With DFT-r2SCAN, we obtain for TiZrGe [No. 25] an electron-phonon coupling constant λ of 0.564 and an electrons' mean free path at 300 K of 3.196 nm.

Calculations on Zr3VN4 [Pmm2] with DFT-r2SCAN yield an electron-phonon coupling constant λ of 0.812 and an electrons' mean free path at 300 K of 2.356 nm.

With DFT-r2SCAN, we obtain for HfPdAgAl [No. 216] an electron-phonon coupling constant λ of 0.551 and an electrons' mean free path at 300 K of 4.656 nm.

With DFT-PBEsol, we obtain for MnP-type NiSi [Pnma] (-3% uniaxial strain along [001], other dimensions held) an electron-phonon coupling constant λ of 0.204 and an electrons' mean free path at 300 K of 16.51 nm.

With DFT-PBEsol, we obtain for Ti4AuIn3 [No. 123] (remark: doubtful) an electron-phonon coupling constant λ of 0.350.

With DFT-PBEsol, we obtain for Sc4NS3 [No. 65] (fixed Sc4BS3 cell) an electron-phonon coupling constant λ of 0.355 and an electrons' mean free path at 300 K of 5.341 nm.

Calculations on K2SnNbO6 [No. 225] with DFT-PBEsol (remark: doubtful) yield an electron-phonon coupling constant λ of 0.115 and an electrons' mean free path at 300 K of 7.637 nm.

Calculations on Ta2SiGe3 [Cm] with DFT-r2SCAN yield an electron-phonon coupling constant λ of 0.287 and an electrons' mean free path at 300 K of 13.44 nm.

Calculations on ZrNb3C4 [No. 65] with DFT-PBEsol yield an electron-phonon coupling constant λ of 0.681 and an electrons' mean free path at 300 K of 4.633 nm.

With DFT-PBEsol, we obtain for NbWTiC3 [Amm2] (remark: doubtful) an electron-phonon coupling constant λ of 1.218 and an electrons' mean free path at 300 K of 1.409 nm.

Calculations on NbW [No. 38] with DFT-PBEsol yield an electron-phonon coupling constant λ of 0.270 and an electrons' mean free path at 300 K of 14.95 nm.

With DFT-r2SCAN, we obtain for Co2HfSi2 [I4/mmm] (+1.5% biaxial strain in the (100) plane) an electron-phonon coupling constant λ of 0.227 and an electrons' mean free path at 300 K of 10.59 nm.